Calculated properties

gaseous BMe2(StBu)⁻, doublet, anion of: (tert-butanethiolato)dimethylborane by ωB97X-D3(BJ) (remark: the ion is at best metastable) => zero-point energy 5.412 eV
gaseous SiF2ClI⁻, doublet, anion of: chlorodifluoroiodosilane by ωB97X-D3(BJ) => zero-point energy 0.200 eV, lowest harmonic wavenumber 91 cm-1, highest harmonic wavenumber 842 cm-1
gaseous TeOCl2⁻, doublet, anion of: dichlorooxotellurium by ωB97X-D3(BJ) => zero-point energy 0.108 eV
gaseous SiMe(OEt)⁻, doublet, anion of: ethoxo(methyl)silicon by ωB97X-D3(BJ) (remark: more diffuse functions might bind the anion more; the ion is at best metastable) => zero-point energy 2.878 eV
gaseous GeMeI⁻, doublet, anion of: iodo(methyl)germanium by ωB97X-D3(BJ) => zero-point energy 0.977 eV, lowest harmonic wavenumber 141 cm-1, highest harmonic wavenumber 3114 cm-1
gaseous CdI2⁺, doublet, cation of: cadmium diiodide by ωB97X-D3(BJ) => zero-point energy 0.030 eV
gaseous GaBrI⁻, singlet, anion of: bromoiodogallium by ωB97X-D3(BJ) => zero-point energy 0.027 eV
gaseous CHBr2⁺, singlet, cation of: dibromomethyl radical by ωB97X-D3(BJ) => zero-point energy 0.447 eV
gaseous HfMe(NMe2)⁻, doublet, anion of: (dimethylamido)(methyl)hafnium by ωB97X-D3(BJ) (remark: more diffuse functions might bind the anion more) => zero-point energy 3.074 eV
gaseous SnH(NH2)3⁻, doublet, anion of: triamidohydridotin by ωB97X-D3(BJ) (remark: the ion is at best metastable) => zero-point energy 2.169 eV
gaseous HfCl4(PMe3)⁺, doublet, cation of: tetrachloro(trimethylphosphine)hafnium by ωB97X-D3(BJ) => zero-point energy 3.246 eV
gaseous SiCl(OH)2⁺, singlet, cation of: chlorodihydroxosilicon by ωB97X-D3(BJ) => zero-point energy 0.847 eV, lowest harmonic wavenumber 241 cm-1, highest harmonic wavenumber 3850 cm-1
gaseous TaFCl⁺, triplet, cation of: chlorofluorotantalum by ωB97X-D3(BJ) => zero-point energy 0.084 eV
gaseous Ta(OMe)2⁻, triplet, anion of: dimethoxotantalum by ωB97X-D3(BJ) (remark: a ground state's spin is unsure) => zero-point energy 2.225 eV
gaseous Ni(dmap)⁻, triplet, anion of: (1-dimethylamino-2-propoxo)nickel by ωB97X-D3(BJ) (remark: a ground state's spin is unsure) => zero-point energy 4.667 eV
gaseous Hacac⁻, doublet, anion of: acetylacetone (enol) by ωB97X-D3(BJ) (remark: more diffuse functions might bind the anion more; the ion is at best metastable) => zero-point energy 3.242 eV
gaseous Co(tBu-dad)⁺, triplet, cation of: (1,4-di-tert-butyl-1,4-diazabutadiene)cobalt by ωB97X-D3(BJ) => zero-point energy 7.932 eV
gaseous TeO2F⁻, singlet, anion of: fluorodioxotellurium by ωB97X-D3(BJ) => zero-point energy 0.189 eV
gaseous SiH2(SH)⁻, singlet, anion of: dihydrido(sulfanyl)silicon by ωB97X-D3(BJ) => zero-point energy 0.645 eV, lowest harmonic wavenumber 182 cm-1, highest harmonic wavenumber 2750 cm-1
gaseous GaO2, name: gallium dioxide by ωB97X-D3(BJ) => zero-point energy 0.125 eV
gaseous [GaI3]2, name: gallium triiodide dimer by ωB97X-D3(BJ) => zero-point energy 0.146 eV, lowest harmonic wavenumber 17 cm-1, highest harmonic wavenumber 313 cm-1
gaseous BN, name: boron mononitride by ωB97X-D3(BJ) => zero-point energy 0.099 eV, harmonic wavenumber 1600 cm-1
gaseous Mo(MeCp)2⁺, quartet, cation of: bis(methylcyclopentadienyl)molybdenum by ωB97X-D3(BJ) => zero-point energy 6.164 eV
gaseous RhCl(PF3)⁻, doublet, anion of: chloro(trifluorophosphine)rhodium by ωB97X-D3(BJ) => zero-point energy 0.298 eV, lowest harmonic wavenumber 55 cm-1, highest harmonic wavenumber 851 cm-1